DFT results

When a (001)-oriented BaIrGe surface (space group P2_13, cubic) (6.7 Å film) is calculated with vdW-DF, the calculated E_gap is 0.00 eV. We ran HISS on dysprosium monoselenide (DySe) (space group Fm-3m, cubic) and found that its calculated E_gap is 0.00 eV. We ran optB86b-vdW on a (101)-oriented film of Ti3Mo2Zn (about 9 Å thick ({310} on the underlying cubic axes)) and found that its calculated E_gap is 0.00 eV. When a (11-20)-oriented ordered MgSe0.25Te0.75 surface (space group R3m, rhombohedral) (8.9 Å film) is calculated with hybrid DFT (HSE06), the calculated E_gap is 3.35 eV. We ran hybrid DFT (HSE06) on a (100)-oriented ordered Mg0.2Zn0.8Se surface (space group I-4, tetragonal) (4.5 Å film) and found that its calculated E_gap is 3.02 eV. We ran r2SCAN+D3(BJ) on a two-dimensional crystal of AgCrO3F (space group C2/m, monoclinic) (1 layer) and found that its calculated E_gap is 1.75 eV. When a (001)-oriented LaPdSn surface (space group Pnma, orthorhombic) (11.9 Å film) is calculated with hybrid DFT (HSE06), the calculated E_gap is 0.00 eV. We ran HSE06+D3 on InGaAlTe3 (space group Cm, monoclinic) and found that its calculated E_gap is 1.84 eV. We ran HSEsol+SOC on a (11-20) film of Sc2SiS (about 7 Å thick ({110} on the underlying cubic axes), with Y for the outermost Sc) and found that its calculated E_gap is 0.00 eV. When the (11-20) surface of CaZnSbH (space group R-3m) (10.8 Å film) is calculated with hybrid DFT (HSE06), the calculated E_gap is 1.51 eV. When PbSn2ZnSe4 (space group P2/m, monoclinic) is calculated with hybrid DFT (HSE06), the calculated E_gap is 0.00 eV. We ran MS0 on ScZrFeGe2 (space group C2/m, monoclinic) and found that its calculated E_gap is 0.00 eV. When a (110)-oriented Ni2CuAl surface (space group Pmmm, orthorhombic) (6.2 Å film) is calculated with DFT (PBEsol), the calculated E_gap is 0.00 eV. We ran HSE12s on the (101) surface of Ca2LaZn3 (space group P4/mmm) (10.3 Å film) and found that its calculated E_gap is 0.00 eV. We ran PBEsol+DMFT on a (001)-oriented TiWO3 surface (space group C2/m, monoclinic) (13.3 Å film) and found that its calculated E_gap is 0.00 eV. We ran HSEsol on a (110)-oriented VW3Cr4 surface (space group P4/mmm, tetragonal) (10.5 Å film) and found that its calculated E_gap is 0.00 eV.